First-principles data

According to r²SCAN, La₃RuPd₂ (space group Cmmm, no. 65) has an electrons per atom (filled shells, La 5d) of 2.1, a band centre from the Fermi level (filled shells, La 5d) of -2.32 eV, an electrons per atom (filled shells, La 4f) of 0.2, a band centre from the Fermi level (filled shells, La 4f) of -1.87 eV, an electrons per atom (filled shells, Ru 4d) of 7.4 and a band centre from the Fermi level (filled shells, Ru 4d) of -1.64 eV. At the r²SCAN level, MnRhAl2 (space group P4/mmm) shows a shear modulus of 94.8 GPa, a Young's modulus of 229 GPa, a Poisson ratio of 0.21, a density of 6.56 g/cm³, a hydrostatic bulk modulus of 130 GPa and a universal anisotropy index of 0.96. At the r2SCAN+U level, Cs₂TlPu₃O₁₂ (space group C2/m, no. 12) shows a net spin moment (with spin-orbit coupling) of 4.64 μB per formula unit. At the r²SCAN level, Y₄BiSeS₂ (space group P2/m, no. 10) shows an interband ε2 (0.5 eV) of 40, an interband ε2 (0.75 eV) of 25, an interband ε2 (1 eV) of 15, an interband ε2 (1.25 eV) of 15, an interband ε2 (1.5 eV) of 12 and an interband ε2 (2 eV) of 7.7. At the r²SCAN level, Na₂Pd(SO₄)₂ (space group P1̄, no. 2) shows an electron mass (at 8° from a) of 8.3 m_e and an electron mass (at 14° from the normal to the ac plane) of 37 m_e. At the r²SCAN level, MgCdGa₄S₈ (space group P4̄, no. 81) shows a hole mass (in the ab plane) of 1.6 m_e and a hole mass (along c) of 1.6 m_e. At the r²SCAN level, Ca₂Ni₃Cu₄ (space group Fmmm, no. 69) shows an electrons per atom (filled shells, Ni 3d) of 9.0, a band centre from the Fermi level (filled shells, Ni 3d) of -1.59 eV, an electrons per atom (filled shells, Cu 3d) of 9.8 and a band centre from the Fermi level (filled shells, Cu 3d) of -2.98 eV. At the r²SCAN level, RbHgScF6 (space group P312) shows a nearest neighbours (Sc–F) of 2.03 Å, a nearest neighbours (Hg–F) of 2.31 Å and a nearest neighbours (Rb–F) of 2.84 Å. According to r2SCAN+U, NaAgNpBr₆ (space group P3̄1c, no. 163) has a formation energy of -1.4 eV/atom. At the r²SCAN level, La₆Ru₂Ir (space group C2/m, no. 12) shows a nearest neighbours (La–Ru) of 2.74 Å and a nearest neighbours (La–Ir) of 2.81 Å. According to HSE06, V3SeI3Br4 (space group P1) has a theoretical least direct gap of 1.58 eV and a theoretical band gap with spin-orbit coupling of 1.39 eV. At the r2SCAN+rVV10 level, MnTeI (space group Pmmn, no. 59) shows a nearest neighbours (Mn–I) of 2.75 Å and a nearest neighbours (Mn–Te) of 2.76 Å. According to r²SCAN, LuGa(BO3)2 (space group R-3) has a mean Bader charge (Lu) of 2.30 e, a mean Bader charge (Ga) of 2.08 e, a mean Bader charge (B) of 2.42 e and a mean Bader charge (O) of -1.54 e. According to r²SCAN, Ca₃SeO₆ (space group R3̄, no. 148) has an electron mass (in the ab plane) of 0.65 m_e and an electron mass (along c) of 1.4 m_e. According to r²SCAN, LaNiRhGa (space group R3m) has a field gradient Vzz (La) of -13.9 ×10²¹ V/m², a field gradient's asymmetry (La) of 0.00, a quadrupole coupling size (La) of 69.4 MHz, a highest NQR line (La) of 14.9 MHz, a field gradient Vzz (Ni) of 4.72 ×10²¹ V/m² and a field gradient's asymmetry (Ni) of 0.00. According to r²SCAN, Ba₂CaSn₂ (space group C2/m, no. 12) has a reflectance (450 nm) of 47 %, a reflectance (550 nm) of 48 %, a reflectance (633 nm) of 46 % and a reflectance (650 nm) of 45 %. At the r²SCAN level, Ba4PtGa3 (space group Pmm2) shows a permittivity at 633 nm (ε1) of -0.17 and a permittivity at 633 nm (ε2) of 14. At the r²SCAN level, Hf4Co4Si7 (space group I4/mmm) shows an interband ε2 (3 eV) of 15 and an interband ε2 (5 eV) of 12. At the r²SCAN level, LaAuZn (space group P-6m2) shows an elastic constant (C11) of 122 GPa, an elastic constant (C12) of 87.4 GPa, an elastic constant (C13) of 54.9 GPa, an elastic constant (C33) of 65.3 GPa and an elastic constant (C44) of 15.0 GPa. At the r2SCAN+rVV10 level, CsTl₂NbO₄ (space group Pmn2₁, no. 31) shows a nearest neighbours (Nb–O) of 1.81 Å, a nearest neighbours (Tl–O) of 2.48 Å and a nearest neighbours (Cs–O) of 2.97 Å. According to r2SCAN + SOC, Cs2VBr5Cl (space group Fmm2) has an orbital moments (spins along [1 0 −0.06], V) of -0.066 μB and an orbital moments (spins along b, V) of -0.062 μB. According to r²SCAN, AgAu₄Zn₁₅ (space group P4/mmm, no. 123) has an interband ε2 (3 eV) of 6.4 and an interband ε2 (5 eV) of 2.9. According to r²SCAN, Fe2HfSb (space group Fm-3m) has a plasma frequency of 3.42 eV, a rms Fermi velocity of 4.92 ×10⁵ m/s and a resistivity times mean free path of 21.8 ×10⁻¹⁶ Ω m². At the r²SCAN level, HfVCAs (space group P3̄m1, no. 164) shows a quadrupole coupling size (V) of 0.187 MHz, a highest NQR line (V) of 0.040 MHz, a field gradient Vzz (As) of -6.78 ×10²¹ V/m², a field gradient's asymmetry (As) of 0.00, a quadrupole coupling size (As) of 51.0 MHz and a highest NQR line (As) of 25.5 MHz.